First-principles data

compound; space group; theory; result
LaGa2Al2; I4/mmm; r²SCAN, with independent particles; "film's extinction coefficient k at 193 nm 2.37; film's refractive index n at 193 nm 0.65"
layered perovskite Sr2MoO4; I4/mmm; r²SCAN, with independent particles; "film's extinction coefficient k at 193 nm 0.70; film's refractive index n at 193 nm 2.18; thickness for an optical density of 3 at 193 nm 150 nm"
Li2Ag5Ga; Pbam; r²SCAN, with independent particles; "film's extinction coefficient k at 193 nm 1.28; film's refractive index n at 193 nm 0.95"
AgCoPO4; P-1; r²SCAN+U with the gap of HSE06, with independent particles; "film's extinction coefficient k at 193 nm 0.34; film's refractive index n at 193 nm 2.19"